First-principles data

## Ge₂TeS, two-dimensional crystal
DFT-PBEsol results
remark: doubtful: it includes the strain energy of another functional's geometry
energy of mixing from GeS and GeTe as such sheets: 23.80 meV/atom